amorphous Al₂O₃ (bare surface), etch step CH2F2(g) → CH2F (on 1 Al and 1 O) + F (on 1 Al) (CH2F2 breaking its C-F bond), 1.11 nm² cell by r²SCAN+rVV10 (remark: one patch of a glass that a learned potential made) => highest occupied level of the slab (before the step, relative to vacuum) -7.20 eV, lowest unoccupied level of the slab (before the step, relative to vacuum) -2.90 eV, change in the cell's outward dipole (at the transition state, from the surface before the step) 0.50 e Å
hydroxylated m-ZrO₂(001) with 7.5 bridging OH per nm², reaction O-H* + O-Ta(NMe2)4* → (O)2Ta(NMe2)3* + HNMe2 (later ligand exchange; following O-H* + Ta(NMe2)5 → O-Ta(NMe2)4* + HNMe2; the grafted Ta is bonded to two O of the surface), 1.07 nm² cell by r²SCAN+rVV10 => highest occupied level of the slab (before the step, relative to vacuum) -4.69 eV, lowest unoccupied level of the slab (before the step, relative to vacuum) -2.04 eV, change in the cell's outward dipole (at the transition state, from the surface before the step) 0.13 e Å
α-cristobalite SiO₂(101) with 2.4 –OSiMe3 and 2.4 OH per square nanometre, reaction O-H* + InMe3 → O-InMe2* + CH4 (first ligand exchange), 1.63 nm² cell by r²SCAN+rVV10 => highest occupied level of the slab (after the step, with any gaseous product gone, relative to vacuum) -6.21 eV, lowest unoccupied level of the slab (after the step, with any gaseous product gone, relative to vacuum) -1.01 eV, change in the cell's outward dipole (after the step, with any gaseous product gone, from the surface before the step) 0.11 e Å
hexagonal La₂O₃, clean (0001) surface, etch step F2(g) → F (on 2 La and 1 O) + F (on 3 La), with the surface's La-O formed (F2 breaking its F-F bond), 1.20 nm² cell by r²SCAN+rVV10 => highest occupied level of the slab (before the step, relative to vacuum) -5.80 eV, lowest unoccupied level of the slab (before the step, relative to vacuum) -1.34 eV, change in the cell's outward dipole (with the products adsorbed, from the surface before the step) -0.11 e Å
H-Ge(110) surface with each top Ge atom singly terminated, etch step (*Ge)GeF3 + H2O(g) → *GeH + GeF3(OH)(g) (H2O breaking the last Ge-Ge back bond; once the site has reacted with 2 HF), 1.36 nm² cell by r²SCAN+rVV10 (remark: its k-points omit Γ, so the gap may be too wide; may include the relief of strain in an etched pit; other bonds change too) => highest occupied level of the slab (after the step, with any gaseous product gone, relative to vacuum) -5.01 eV, lowest unoccupied level of the slab (after the step, with any gaseous product gone, relative to vacuum) -2.83 eV
AlAs(110), otherwise clean, reaction CH3* + H* → CH4(g) (recombinative desorption) at two bonded surface atoms (Al-CH3 and As-H), 1.36 nm² cell by r²SCAN+rVV10 (remark: its k-points omit Γ, so the gap may be too wide) => highest occupied level of the slab (before the step, relative to vacuum) -5.70 eV, lowest unoccupied level of the slab (before the step, relative to vacuum) -3.81 eV, highest occupied level of the slab (after the step, with any gaseous product gone, relative to vacuum) -5.81 eV
β-Si₃N₄(0001) functionalized with 6.0 NH₂ and 6.0 NH per square nanometer, reaction N-H* + Al2Me6 → N-Al2Me5* + CH4 (first ligand exchange), 1.50 nm² cell by r²SCAN+rVV10 => highest occupied level of the slab (before the step, relative to vacuum) -4.24 eV, lowest unoccupied level of the slab (before the step, relative to vacuum) -0.54 eV, highest occupied level of the slab (after the step, with any gaseous product gone, relative to vacuum) -4.69 eV, lowest unoccupied level of the slab (after the step, with any gaseous product gone, relative to vacuum) -1.09 eV
AlN(101̄0), otherwise clean, reaction Zn(C2H5)2(g) + NH2* → NH(ZnC2H5)* + C2H6(g) (exchange with a surface group; the two bonds swap partners) at a surface Al atom, a neighbouring N bears H, 1.23 nm² cell by r²SCAN+rVV10 (remark: its k-points omit Γ, so the gap may be too wide) => highest occupied level of the slab (before the step, relative to vacuum) -5.49 eV, lowest unoccupied level of the slab (before the step, relative to vacuum) -2.34 eV, highest occupied level of the slab (after the step, with any gaseous product gone, relative to vacuum) -5.12 eV, lowest unoccupied level of the slab (after the step, with any gaseous product gone, relative to vacuum) -2.36 eV
Cl-terminated Si₀.₅Ge₀.₅(100)-(2×1) with one Cl per dimer atom, etch step (*Si)SiCl3 → *SiCl + SiCl2(g) (SiCl2 leaving; once the site has reacted with 2 HCl), at the Si that starts bonded to Cl at 2.04, Cl at 2.04, Cl at 2.04 and Si at 2.38 Å, whose 2.04 Å bond breaks, whose 2.38 Å bond breaks, 1.22 nm² cell by r²SCAN+rVV10 (remark: includes the strain of a crowded layer; its k-points omit Γ, so the gap may be too wide; one random arrangement of the alloy) => highest occupied level of the slab (before the step, relative to vacuum) -6.26 eV, lowest unoccupied level of the slab (before the step, relative to vacuum) -4.59 eV
GaN(10-10), with one F on each top Ga and one H on each top N, etch step *Ga + *NH + HCl(g) + H2O(g) → *Ga-Cl + *NH-H + H2O(g) (HCl splitting its H-Cl bond over Ga and NH, with H2O as the proton's relay), 0.99 nm² cell by r²SCAN+rVV10 (remark: the product has a lower form) => highest occupied level of the slab (after the step, with any gaseous product gone, relative to vacuum) -8.24 eV, lowest unoccupied level of the slab (after the step, with any gaseous product gone, relative to vacuum) -5.35 eV, change in the cell's outward dipole (after the step, with any gaseous product gone, from the surface before the step) -0.09 e Å
H-terminated 4H-SiC(0001̄), reaction NH2(g) + H* → NH3(g) (abstraction by a radical) at a surface C atom, 0.98 nm² cell by r²SCAN+rVV10 (remark: its k-points omit Γ, so the gap may be too wide) => highest occupied level of the slab (before the step, relative to vacuum) -4.18 eV, lowest unoccupied level of the slab (before the step, relative to vacuum) -0.94 eV, highest occupied level of the slab (after the step, with any gaseous product gone, relative to vacuum) -4.28 eV
diamond(111) surface with a full monolayer of H, one per top C atom, etch step (*C)3CH + HCl(g) → (*C)2CHCl + *CH (HCl breaking the C-C back bond), 0.88 nm² cell by r²SCAN+rVV10 (remark: its k-points omit Γ, so the gap may be too wide) => highest occupied level of the slab (before the step, relative to vacuum) -3.98 eV, lowest unoccupied level of the slab (before the step, relative to vacuum) -0.59 eV
clean InP(110), reaction SiH4(g) → SiH3* + H* (dissociative adsorption; SiH3 goes to the P atom and H to the In atom) at two top atoms that face each other across a trough (bare In and bare P), 1.47 nm² cell by r²SCAN+rVV10 (remark: its k-points omit Γ, so the gap may be too wide) => highest occupied level of the slab (before the step, relative to vacuum) -5.61 eV, lowest unoccupied level of the slab (before the step, relative to vacuum) -3.66 eV
Si(100)(2×1) with two Cl atoms per dimer (one on each Si), etch step ClF3(g) → ClF (near the surface, with no covalent bond to it) + F (held as an anion, near the surface but with no covalent bond to it) + F (on the site's own Si), with the surface's Si-Si parted (the first reaction of ClF3 near the Si-Si dimer bond of (*Si)2(*SiCl)SiCl), 1.18 nm² cell by r²SCAN+rVV10 (remark: its k-points omit Γ, so the gap may be too wide) => highest occupied level of the slab (before the step, relative to vacuum) -6.21 eV, lowest unoccupied level of the slab (before the step, relative to vacuum) -4.71 eV
clean (110) facet of GaAs, etch step *AsH + HF(g) → F (on 1 Ga) + *AsH-H (HF splitting its H-F bond; once the site has reacted with 1 HF), 1.35 nm² cell by r²SCAN+rVV10 (remark: its k-points omit Γ, so the gap may be too wide) => highest occupied level of the slab (before the step, relative to vacuum) -5.75 eV, lowest unoccupied level of the slab (before the step, relative to vacuum) -4.04 eV
amorphous Ta2O5 with 4.7 OH per nm², etch step *Ta + *OH + HF(g) + HF(g) → *Ta-F + HF(g) + H2O(g) (HF turning OH into H2O, with a second HF as the proton's relay), at a site with one Ta that starts bonded to O at 1.88, O at 1.89, O at 1.90, O at 1.91 and O at 2.05 Å, 1.27 nm² cell by r²SCAN+rVV10 (remark: one patch of a glass that a learned potential made; the surface is metastable, as it has a lower form) => highest occupied level of the slab (after the step, with any gaseous product gone, relative to vacuum) -7.05 eV, lowest unoccupied level of the slab (after the step, with any gaseous product gone, relative to vacuum) -3.33 eV, change in the cell's outward dipole (after the step, with any gaseous product gone, from the surface before the step) -0.29 e Å
amorphous HfO₂ surface with 6.7 OH groups per square nanometer, reaction O-TiCl3* + H2O → O-TiCl2(OH)* + HCl (co-reactant's ligand exchange; following O-H* + TiCl4 → O-TiCl3* + HCl; the grafted Ti is bonded to one O and one OH of the surface), 1.19 nm² cell by r²SCAN+rVV10 (remark: one patch of a glass that a learned potential made) => highest occupied level of the slab (before the step, relative to vacuum) -6.92 eV, lowest unoccupied level of the slab (before the step, relative to vacuum) -4.19 eV, highest occupied level of the slab (after the step, with any gaseous product gone, relative to vacuum) -6.75 eV, lowest unoccupied level of the slab (after the step, with any gaseous product gone, relative to vacuum) -3.99 eV
clean (110) facet of GaP, etch step *PH2 + *PH → *P + PH3(g) (PH3 forming from PH2 and a neighbouring PH; once the site has reacted with 3 HCl), 1.25 nm² cell by r²SCAN+rVV10 (remark: its k-points omit Γ, so the gap may be too wide; the product's form varies between like surfaces) => highest occupied level of the slab (after the step, with any gaseous product gone, relative to vacuum) -6.67 eV, lowest unoccupied level of the slab (after the step, with any gaseous product gone, relative to vacuum) -4.92 eV
hydroxylated MgO(111), with 13.1 bridging OH per nm², reaction O-H* + SiH3(NiPr2) → O-SiH3* + HNiPr2 (first ligand exchange), 0.91 nm² cell by r²SCAN+rVV10 => highest occupied level of the slab (before the step, relative to vacuum) -3.81 eV, lowest unoccupied level of the slab (before the step, relative to vacuum) -0.59 eV, highest occupied level of the slab (after the step, with any gaseous product gone, relative to vacuum) -4.57 eV, lowest unoccupied level of the slab (after the step, with any gaseous product gone, relative to vacuum) -1.30 eV